Simulation summary

Formula & Symmetry & Case & Functional & Strain energy [meV/atom] & ⟨σ∥⟩ (tension positive) [GPa] \\
\hline
ordered In1.5Al0.5O3 & R3 & -3.6% equibiaxial strain in (0001) & PBE+D3(BJ) & 35.81 & -13.77 \\